Calculated properties

r2SCAN on r2SCAN+rVV10 geometries gives an O atom (in Cl2OV; bonded to V; accepting an H bond from O) of the adsorbed product of the step O-H* + VOCl3 → O-VOCl2* + HCl on hydroxylated α-cristobalite SiO2(101) (single silanols, 4.9 OH/nm²) (0.61 nm⁻² coverage) (remark: the product may have lower forms) a Bader effective charge of oxygen in the ground state of -0.73 e, a final-state Bader charge of O, including the core-hole charge of -0.48 e and a Bader electron gain ΔN of the adsorbate in response to core ionization (overestimates the transferred charge) of 0.27.